DFT results

| formula | symmetry | case | functional | remark | conduction-band effective mass [m_e] | experimental value |
|---|---|---|---|---|---|---|
| BeCd2HgSe4 | #6 | - | DFT-PBE | - | 0.07 | - |
| Hf3Zr3Ti2O16 | C2 | - | DFT-PBE | doubtful | 4.75 | - |
| InGaAl2N4 | #6 | (010)-plane biaxial strain: +2.25%, cell clamped out of plane | DFT-PBEsol | - | 0.17 | - |
| NaO | #71 | (010) plane strained biaxially by -3.6% | DFT-PBEsol | - | 0.75 | - |
| SnO | #31 | (010) plane strained biaxially by -1% | DFT (LDA) | - | 0.29 | - |
| Al6PAs5 | #6 | (001) plane strained biaxially by -1.5% | DFT-PBEsol | - | 0.30 | - |
| W4S5Se3 | Pm | +1% biaxial strain in the (001) plane | PBE+D3(BJ) | doubtful | 0.50 | - |
| Ge2NPO | #9 | (001)-plane biaxial strain: +3.6%, cell clamped out of plane | DFT-PBEsol | - | 0.27 | - |
| ScPb2TaO6 | #25 | - | DFT-r2SCAN | - | 0.35 | - |
| ScGaP2O8 | #81 | (001) plane strained biaxially by +1% | DFT-PBEsol | - | 0.71 | - |
| α-Ge3N4 | - | (0001) plane strained biaxially by +4.5% | DFT-PBE | - | 0.21 | - |
| Hf3TiO8 | #25 | - | DFT (LDA) | doubtful | 3.33 | - |
| wurtzite GaP | - | (0001)-plane biaxial strain: +1.5%, cell clamped out of plane | DFT-PBEsol | - | 0.17 | GaP (F-43m): electron mass 0.25 m_e (n-type, cyclotron mass, B along [100], pulsed-field cyclotron resonance) |
| MgZn3O4 | #156 | - | DFT (LDA) | - | 0.20 | - |
| Ga3Al3Sb3Bi2As | Cm | - | DFT (LDA) | - | 0.02 | - |
| CdS | P63mc | on the lattice of CdSe | mBJ | - | 0.25 | unstrained CdS (P63mc): electron mass 0.2 m_e (0 K) |
| K2CaC2O6 | #166 | uniaxial strain ∥ [1-100]: +3% | DFT-PBEsol | - | 1.11 | - |
| LaY3O6 | #156 | - | DFT-r2SCAN | - | 0.97 | - |
| YNbO4 | #14 | (100) plane strained biaxially by -1.5% | DFT-r2SCAN | doubtful | 0.70 | - |
| HfSnTe2Se2 | #5 | - | PW91 | - | 0.60 | - |
| CsO | #71 | uniaxial strain ∥ [001]: +3% | WC | - | 0.59 | - |
| PbCd2S3 | #9 | uniaxial strain ∥ [010]: -2.4% | DFT-PBEsol | - | 0.65 | - |
| B3NP2 | #44 | - | DFT-PBE | - | 0.38 | - |
| InGaAlP3 | #156 | (0001)-plane biaxial strain: +2%, cell clamped out of plane | TASK | - | 0.18 | - |